Computed values

Pt12AlSi3 [P4/mmm, No. 123] by DFT (LDA) => formation enthalpy -0.47 eV atom⁻¹
Pt3AuSb8 [R-3] by vdW-DF-C09 (remark: doubtful: it includes the strain energy of another functional's geometry) => formation enthalpy -0.26 eV atom⁻¹
MgTaIr2 [Fm-3m, No. 225] by hybrid DFT (HSE06) (remark: doubtful: it includes the strain energy of another functional's geometry) => formation enthalpy -0.69 eV atom⁻¹
Na2CdGeS4 [Pmn2_1, No. 31] by DFT-PBEsol => formation enthalpy -0.77 eV atom⁻¹
La3Cu [Imm2] by PET-OMat-S (machine-learned potential) => formation enthalpy -0.03 eV atom⁻¹
GdMnRuGa2 [I-4m2, No. 119] by DFT-PBEsol => formation enthalpy -0.39 eV atom⁻¹
MgSc3O [Cmmm, No. 65] by optB86b-vdW (remark: doubtful: it includes the strain energy of another functional's geometry) => formation enthalpy -1.33 eV atom⁻¹
Zr3Ir4Ge4 [Immm, No. 71] by DFT (r2SCAN) => formation enthalpy -0.81 eV atom⁻¹
C12H10P2Te2 [P1, No. 1] by r2SCAN+D3(BJ) => formation enthalpy 0.15 eV atom⁻¹
PbSnSeTe [P3m1, No. 156] by r2SCAN+rVV10 => formation enthalpy -0.28 eV atom⁻¹
K5AgO2Se [P4/mmm, No. 123] by hybrid DFT (HSE06) => formation enthalpy -1.03 eV atom⁻¹
Ta12NiRh3 [Fm-3, No. 202] by DFT-PBEsol => formation enthalpy -0.26 eV atom⁻¹
Au2GaTe3 [Cc, No. 9] by DFT (r2SCAN) => formation enthalpy -0.19 eV atom⁻¹
Mn2AlB2 MAB phase [Cmmm, No. 65] by DFT (r2SCAN) (remark: doubtful: it includes the strain energy of another functional's geometry) => formation enthalpy -0.34 eV atom⁻¹
EuCuTeF [P4/nmm, No. 129] by vdW-DF2 => formation enthalpy -1.96 eV atom⁻¹
CdBe2HgSe4 [I-42m, No. 121] by DFT-PBEsol => formation enthalpy -0.52 eV atom⁻¹
Ga3In3As4Sb2 [P3m1, No. 156] by SCAN+rVV10 => formation enthalpy -0.19 eV atom⁻¹
Co2InAg3Al4 [Amm2, No. 38] by hybrid DFT (HSE06) (remark: doubtful: it includes the strain energy of another functional's geometry) => formation enthalpy -0.21 eV atom⁻¹
Ti2PtSiGe [I4/m, No. 87] by N12 => formation enthalpy -0.96 eV atom⁻¹
Co4Pt5Zn [P4/mmm, No. 123] by hybrid DFT (HSE06) (remark: doubtful: it includes the strain energy of another functional's geometry) => formation enthalpy -0.47 eV atom⁻¹
Ba2AuN [R-3m, No. 166] by PBEsol+D3(BJ) (remark: doubtful: it includes the strain energy of another functional's geometry) => formation enthalpy -0.55 eV atom⁻¹
SrCu2SnSb2 [P-3m1] by r2SCAN+SOC => formation enthalpy -0.30 eV atom⁻¹
WAu5Pd2 [Fmmm, No. 69] by DFT-PBEsol => formation enthalpy 0.12 eV atom⁻¹
MnAu9Ni2 [P4/mmm, No. 123] by DFT (r2SCAN) (remark: doubtful: it includes the strain energy of another functional's geometry) => formation enthalpy 0.01 eV atom⁻¹